Computed values

monoclinic Gd2Te4Y (#10) | r²SCAN+rVV10 | shortest Y–Te distance: 3.03 angstrom | shortest Gd–Te distance: 3.05 angstrom